DFT results

Calculations on PuS (space group P63/mmc) (input structure: wurtzite (B4)) with PBEsol yield a theoretical density of 8.912 g/cm^3, a nearest-neighbor distance averaged over all atoms of 2.691 Å, a lattice parameter along the a axis of 4.660 Å, a lattice parameter c of 5.471 Å and a shortest interatomic distance involving Pu of 2.691 Å. Experiment gives PuS (NaCl type, Fm-3m) a density of 10.6 g/cm³ (from X-ray cell).